When ordered Hf₀.₂₅Zr₀.₇₅O₂ (space group #111) is calculated with DFT-PBE, the calculated smallest direct gap is 4.252 eV.